Simulation summary

1. Al<sub>2</sub>SiO<sub>5</sub> in C2/c: RPBE (remark: doubtful: it includes the strain energy of another functional's geometry) relative energy vs. the P-1 polymorph 75.10 meV/atom